Crystal	Symmetry	Theory	Result	experiment
Ba₃In₂N₄	Pnna	DFT-HSE06	calculated direct gap Eg^dir 2.15 eV; calculated SOC-corrected band gap 2.07 eV; theoretical density 6.31 g/cc; energy relative to competing phases 239 meV/atom	-
AlB2-type zirconium boride (112̄0) surface	-	DFT-r2SCAN	workfunction 4.02 eV	ZrB2 (P6/mmm): work function 3.67 eV (extrapolated to 0 K; increases linearly with temperature, thermionic emission)
CaLaGa₃S₇	P2₁	r2SCAN+rVV10	mean atomic volume 23.6 Å^3/atom	-
Hf4BN2	Cmcm	DFT-r2SCAN	bulk modulus B0 219 GPa	-
BiGaTeO₆ (0001) surface	P312	DFT-r2SCAN	IP 5.55 eV	-
Nb₃SiC (1 5 0) surface	Cmcm	r2SCAN+rVV10	surface energy 2.67 J/m2	-
Sr₂PdGa	R3m	DFT-r2SCAN	average interband ε2 from 800 to 2500 nm 24.2; volume-normalized absorption cross-section of a small spherical particle in water, averaged over λ = 700–1350 nm 9.0 μm² per μm³; volume-normalized absorption cross-section of a small spherical particle in water, averaged over λ = 400–700 nm 50.1 μm² per μm³	-
Y2Ni4ZnSi3	P-4m2	DFT-r2SCAN	increase in Raman shift of the highest-energy Raman-allowed mode under a linear compression of 1% 22.6 cm-1	-
Pr₂ThS₅	Pnma	DFT-r2SCAN	mean atomic volume 24.0 Å^3/atom	-
Ba₃Zn₂Ga₄	P6̄m2	r2SCAN+rVV10	theoretical density 5.38 g/cc; energy relative to competing phases 28 meV/atom; cohesive energy per atom 2.91 eV/atom; DOS at EF 0.45 per eV per atom	-
In₂TiF₆	P3̄m1	DFT-r2SCAN	mean atomic volume 16.1 Å^3/atom	-
SrIn₂Se₄	Fddd	r2SCAN+rVV10	magnetic moment 0.00 Bohr magnetons per atom	-